A neutral vacant K site (VK) (6-fold site) in K3Cu2O4 (Cmcm) (36-atom cell) was studied in HISS, where its calculated gap between the highest occupied and lowest unoccupied levels equals 2.404 eV, its cell spin magnetic moment equals 3 μB and its highest spin magnetic moment among all atomic sites equals 0.714 μB.

Al replacing Ge (AlGe) (4-fold site) in a sheet of Ge2Te3 (25% Al) was studied in HSE06, where its work function Φ equals 5.15 eV.